DFT results

Cu2In2SeS3 [C2], Mg on Cu's site
functional: HSE06
(0/1+) defect level above the top of the valence band: 1.08 eV
(0/1+) defect level below the bottom of the conduction band: 0.01 eV

CdZnTe2 [Cm], Zn vacancy, site 2a at 0.49 0 0.49
functional: r2SCAN+rVV10 with HSE06 band edges
(0/2+) defect level above the top of the valence band: 0.01 eV
(0/2+) defect level below the bottom of the conduction band: 1.83 eV
(2-/1-) defect level above the top of the valence band: 0.62 eV
(2-/1-) defect level below the bottom of the conduction band: 1.22 eV

LiTbSe2 [#166], Li_Tb defect
functional: r2SCAN with HSE06 band edges
remark: further charges may be stable; 4f levels left out
(2-/0) defect level above the top of the valence band: 0.41 eV
(2-/0) defect level below the bottom of the conduction band: 1.90 eV

1T-tin(IV) sulfide, Nb_Sn defect
functional: r2SCAN+rVV10 with HSE06 band edges
(0/1+) defect level above the top of the valence band: 1.37 eV
(0/1+) defect level below the bottom of the conduction band: 0.94 eV
(1-/0) defect level above the top of the valence band: 2.04 eV
(1-/0) defect level below the bottom of the conduction band: 0.28 eV

4H-silicon carbide [#186], Va_Si–Va_Si complex
functional: HSE06
remark: v_Si–v_Si(-1) can rearrange into a lower defect; v_Si–v_Si(-2) can rearrange into a lower defect; the host may rearrange around v_Si–v_Si(-1)
(2-/1-) defect level above the top of the valence band: 2.11 eV
(2-/1-) defect level below the bottom of the conduction band: 1.03 eV

KBOF2 [P21/c], O on F's site, site 4e at 0.42 0.17 0.68
functional: HSE06
remark: further charges may be stable
(0/1+) defect level above the top of the valence band: 0.14 eV
(0/1+) defect level below the bottom of the conduction band: 7.97 eV
(1-/0) defect level above the top of the valence band: 3.26 eV
(1-/0) defect level below the bottom of the conduction band: 4.85 eV

m-zirconium dioxide, Ca_Zr–Ta_Zr complex
functional: HSE06
remark: the host may rearrange around Ca_Zr–Ta_Zr(+1)
(1-/1+) defect level above the top of the valence band: 1.09 eV
(1-/1+) defect level below the bottom of the conduction band: 4.11 eV

alpha-quartz germania [#152], Al_Ge–Va_O complex
functional: r²SCAN
remark: a lower state of Al_Ge–v_O(+2) may be missing
(1+/2+) defect level above the top of the valence band: -0.23 eV